DFT results

According to HSEsol, Ga substituting for Mo in A15 Mo3Al (space group Pm-3n) (1 in 24) has a near-Fermi-level density of states (DOS, window half-width ≈ 0.4 eV) of 0.369 states/eV per atom.
According to SG4, a Sc atom occupying a Ta lattice site (Sc<sub>Ta</sub>) (14-fold site) in tetragonal Ta<sub>8</sub>V (space group I4/mmm) (substituted fraction x = 1/24) has a near-Fermi-level density of states (DOS, window half-width ≈ 0.4 eV) of 1.399 states/eV per atom.
According to r2SCAN+D3(BJ)-ATM, orthorhombic Hf<sub>4</sub>AuGeC<sub>2</sub> (space group Amm2) has a near-Fermi-level density of states (DOS, window half-width ≈ 0.4 eV) of 0.414 states/eV per atom.
At the HSE06 level, monoclinic ZrScIr<sub>3</sub>In<sub>2</sub> (space group Pm) shows a near-Fermi-level density of states (DOS, window half-width ≈ 0.4 eV) of 0.492 states/eV per atom.
According to r²SCAN, MgCo (space group Fd-3m) has a near-Fermi-level density of states (DOS, window half-width ≈ 0.4 eV) of 0.809 states/eV per atom, a spin polarisation near the Fermi level of -56.76 % and a maximum spin magnetic moment on a single atom of 1.979 μB.
According to PBEsol, orthorhombic CaNbBi<sub>2</sub>O<sub>8</sub> (space group Cmmm) has a near-Fermi-level density of states (DOS, window half-width ≈ 0.4 eV) of 0.164 states/eV per atom.
At the HSE06 level, neutral antisite Zr on the Pb sublattice (Zr<sub>Pb</sub>) in hexagonal Zr<sub>5</sub>Pb<sub>3</sub>Sb (space group P6<sub>3</sub>/mcm) (36-atom host supercell) shows a near-Fermi-level density of states (DOS, window half-width ≈ 0.4 eV) of 0.453 states/eV per atom.
At the LDA level, orthorhombic TaPtTe<sub>5</sub> (space group Cmcm) shows a near-Fermi-level density of states (DOS, window half-width ≈ 0.4 eV) of 0.294 states/eV per atom.
At the vdW-DF-cx level, tetragonal Na<sub>2</sub>NiH<sub>4</sub> (space group I4/mmm) shows a near-Fermi-level density of states (DOS, window half-width ≈ 0.4 eV) of 0.154 states/eV per atom.
At the optB88-vdW level, a Br atom occupying a Se lattice site (Br<sub>Se</sub>) (next to 3 Ta) in trigonal ZrTaSe<sub>4</sub> (space group P-3m1) (substituted fraction x = 1/16) shows a near-Fermi-level density of states (DOS, window half-width ≈ 0.4 eV) of 0.355 states/eV per atom.
According to r²SCAN, a neutral N vacancy in HfZrN2 (space group Pmmn) (32-atom cell) has a near-Fermi-level density of states (DOS, window half-width ≈ 0.4 eV) of 0.291 states/eV per atom.
At the LDA level, a neutral vacancy on the Ni sublattice (V<sub>Ni</sub>) (12-fold site) in orthorhombic Ni<sub>5</sub>Si<sub>2</sub> (space group Cccm) (28-atom host supercell) shows a near-Fermi-level density of states (DOS, window half-width ≈ 0.4 eV) of 0.568 states/eV per atom.
According to HISS, a neutral C vacancy (site 3 of 4) in ZrTi5C6 (space group P4/mmm) (48-atom cell) has a near-Fermi-level density of states (DOS, window half-width ≈ 0.4 eV) of 0.116 states/eV per atom.
At the PBEsol level, neutral antisite Al on the La sublattice (Al<sub>La</sub>) (next to 2 Al, 6 Ga and 4 La) in triclinic La<sub>3</sub>Ga<sub>3</sub>Al (space group P-1) (28-atom host supercell) shows a near-Fermi-level density of states (DOS, window half-width ≈ 0.4 eV) of 0.592 states/eV per atom.
At the HSE06 level, tetragonal CeSF (space group P4/nmm) (remark: doubtful: the run may have ended in a false, metastable or unconverged electronic or spin state) shows a near-Fermi-level density of states (DOS, window half-width ≈ 0.4 eV) of 0.734 states/eV per atom, a spin polarisation near the Fermi level of 98.64 % and a maximum spin magnetic moment on a single atom of 0.900 μB.
According to r2SCAN+SOC, neutral C at an interstitial site (C<sub>i</sub>) in tetragonal Mg<sub>2</sub>Rh<sub>4</sub>SnGe (space group P4/mmm) (32-atom host supercell) has a near-Fermi-level density of states (DOS, window half-width ≈ 0.4 eV) of 0.474 states/eV per atom.